linear response in r2SCAN run on NiAs-type lanthanum monoiodide finished: electron-phonon coupling λ = 0.23
linear response in PBEsol run on Ba5Ga5Bi (P-6m2, #187) finished: electron-phonon coupling λ = 0.27
linear response in PBEsol run on dilanthanum tricarbide (C2/m, #12) finished: electron-phonon coupling λ = 0.68; vs experiment: La2C3 (I-43d): electron–phonon coupling constant 1.4 (specific heat)
linear response in r2SCAN run on ErRu3C (Pm-3m, #221) finished: electron-phonon coupling λ = 0.20
linear response in PBEsol run on ThSnSb (P4/nmm) finished: electron-phonon coupling λ = 0.49
linear response in PBEsol run on B2 TiBe finished: electron-phonon coupling λ = 0.10
linear response in PBEsol run on LiZnSi (F-43m) finished: electron-phonon coupling λ = 0.48
linear response in PBEsol run on Rh2CuH3 (P-3m1, #164) finished: electron-phonon coupling λ = 0.36